r2SCAN+rVV10 run on isolated Ta adatom on Cu(111) under 3% biaxial compressive strain (remark: this method missed its lab check on metal adatoms) finished: adsorption energy from the free atom (negative if bound) = -4.020 eV